r²SCAN+rVV10 gives 2L WS2 (R-type, AbA BcB → AbA CaC sliding) (under a vertical pressure of 1 GPa, sites lettered from the bottom, anions in capitals) (remark: not checked against measurements) a shear domain wall energy (Frenkel-Kontorova model) of 1.128 eV/nm, a tensile domain-wall energy per unit length in the FK model of 1.809 eV/nm and a Frenkel–Kontorova width of a tensile-type domain wall of 6.14 nm. rev-vdW-DF2 predicts that 2L MoSe2 (R-type, AbA BcB → AbA CaC sliding) (under a vertical pressure of 1 GPa, sites lettered from the bottom, anions in capitals) (remark: not checked against measurements; sensitive to the choice of valence shells) has a shear domain wall energy (Frenkel-Kontorova model) of 1.086 eV/nm, a tensile domain-wall energy per unit length in the FK model of 1.735 eV/nm and a Frenkel–Kontorova width of a tensile-type domain wall of 5.02 nm.